DFT results

Task: estimate the DFT (PBEsol) result for beta-Ge₃N₄ [P6₃/m] (initial space group P63/m).
Answer: lowest ω_opt(Γ) (< 0 if imaginary) 105.5 cm⁻¹ and orientationally averaged electronic relative permittivity εr,∞ 5.122